Simulation summary

| formula | symmetry | case | theory | result | observed |
|---|---|---|---|---|---|
| Ba2AlTaO6 | P4/mmm, #123 | - | DFT (PBE) | density 7.260 g/cm³; mean distance to the nearest neighbour 2.151 Å; lattice constant a 4.037 Å; lattice constant c 8.118 Å; mean distance from the Al site to its 6 nearest neighbours 2.036 Å | - |
| ordered In0.25Ga0.375Al0.375N | Pm, #6 | - | PET-OMat-S (machine-learned potential) | lowest optical phonon at the zone centre (negative if imaginary) 86.07 cm⁻¹ | - |
| Hf3S4Se2 | - | ultrathin sheet, in-plane strain: +1.5%, biaxial | r2SCAN meta-GGA | computed smallest direct gap 1.661 eV | - |
| CoCu2 | P-3m1, #164 | in the PtCu2 lattice | WC | net magnetic moment 0.56 μB per atom | - |
| ZrTi2N3 | P2/m | -2.4% uniaxial strain along [010] | PET-OMAD-S (machine-learned potential) | volume 10.1 Å³ per atom | - |
| HfZr4O10 | I4/mmm | -2.25% biaxial strain in the (001) plane | SCAN | hole mass (harmonic mean over directions) 0.724 m_e | - |
| ThIr5 | P6/mmm | - | r2SCAN meta-GGA | density of states within about 0.2 eV of the Fermi level 0.987 states/eV per atom | - |
| wurtzite AlN | P63mc | - | GW (G0W0@PBE) | computed smallest direct gap 5.642 eV | band gap = 6.0 eV (wurtzite, 300 K) |